- HfV2WO10 [P4], at a pressure of 10 GPa: r2SCANh calculated minimum direct band gap 2.154 eV, median of the optical transition energies 6.883 eV
- ordered Ga0.5Al0.5Te0.375Se0.125S0.5 [P3m1], -3% [11-20] uniaxial strain: rev-vdW-DF2 calculated minimum direct band gap 0.636 eV
- ullmannite-type IrBiS, -3.6% strain along [001], no Poisson relaxation: HSE06 hybrid DFT calculated minimum direct band gap 1.741 eV, energy difference ΔE with respect to the unstrained lattice 24.50 meV per atom, uniaxial stress (+ tensile, − compressive) -11.66 GPa
- ordered Sn0.75Ge0.25O2 [Pmmm], under biaxial strain of -1% in the (010) plane: HSE06@PBE calculated minimum direct band gap 2.809 eV
- KSeO4 [P-1], +0.75% [100] uniaxial strain: HSE06 hybrid DFT calculated minimum direct band gap 5.703 eV, energy difference ΔE with respect to the unstrained lattice -0.001 meV per atom, uniaxial stress (+ tensile, − compressive) 0.110 GPa
- NaSrHfNbO6 [F-43m]: DFT (PBEsol) calculated minimum direct band gap 2.498 eV
- MgZrSi2O7 [C2]: HSE06 hybrid DFT calculated minimum direct band gap 6.393 eV, directionally averaged hole effective mass (harmonic mean) 2.377 m_e
- In3Al3P4As2 [P3m1]: MS0 calculated minimum direct band gap 1.435 eV